- rhombohedral Zr<sub>2</sub>GeSb in R-3m: DFT (r2SCAN) shear modulus 56.7 GPa, Young's modulus 144 GPa, Poisson ratio 0.27, density 6.90 g/cm³, hydrostatic bulk modulus 106 GPa, universal anisotropy index 1.6